Compound  Space group  Functional  Result
CsCe2Cl6  P-31m, no. 162  r2SCAN+U shifted to the HSE06 gap  refractive index at 589 nm (across c) 1.50; refractive index at 589 nm (along c) 1.63
Li4Fe3TeO12  P2, no. 3  r2SCAN+U shifted to the HSE06 gap  refractive index at 589 nm (at 10° from a) 2.84; refractive index at 589 nm (along b) 3.34; refractive index at 589 nm (at 13° from c) 3.39
Mg2MnN2  C2/m  r2SCAN shifted to the HSE06 gap  refractive index at 589 nm (along b) 1.88; refractive index at 589 nm (at 31° from c) 2.32; refractive index at 589 nm (at 54° from a) 3.41
MgTaNbO6  P21212, no. 18  r2SCAN shifted to the HSE06 gap  refractive index at 589 nm (along a) 2.18; refractive index at 589 nm (along b) 2.14; refractive index at 589 nm (along c) 2.09
Ba4OS3  Pmm2, no. 25  r2SCAN+rVV10 shifted to the HSE06 gap  refractive index at 589 nm (along a) 2.16; refractive index at 589 nm (along b) 2.17; refractive index at 589 nm (along c) 2.17
MnS6F2  C2/m, no. 12  r2SCAN+rVV10 shifted to the HSE06 gap  refractive index at 589 nm (nearly perpendicular to the ab plane) 2.10; refractive index at 589 nm (along b) 2.49; refractive index at 589 nm (at 3° from a) 2.56
C21H15F2NO  P21, no. 4  r2SCAN+rVV10 shifted to the HSE06 gap  refractive index at 589 nm (at 41° from a) 1.75; refractive index at 589 nm (along b) 1.85; refractive index at 589 nm (at 37° from c) 2.10
SrPbHg2F8  I-4m2  r2SCAN shifted to the HSE06 gap  refractive index at 589 nm (across c) 1.77; refractive index at 589 nm (along c) 1.76